Simulation summary

| Formula | Space group | Case | Method | Remark | Net spin on the atom (in its Voronoi cell) [electrons] |
|---|---|---|---|---|---|
| BN | F-43m | Ti on B's site, charge -1, spin 1, about Td symmetry, nucleus: Ti with 4 N at 1.89 Å, part of the defect and with the most spin | r²SCAN on HSE06 geometries | - | 1.426 |
| Si | - | Se(Si)–Te(Si) center, charge +1, spin 1/2, about C3v symmetry, nucleus: Si with 3 Si at 2.33 to 2.35 Å and 1 Te at 2.57 Å, 4.83 Å from the atom with the most spin, mean of 3 alike | PBEsol on HSE06 geometries | probably depends on the cell's size; sensitive to the k-mesh | 0.015 |